Crystal & Symmetry & Method & B$_{0}$ [GPa] \\
\hline
spinel CdGa2O4 & Fd-3m & SevenNet-0+D3(BJ) (machine-learned potential) & 169 \\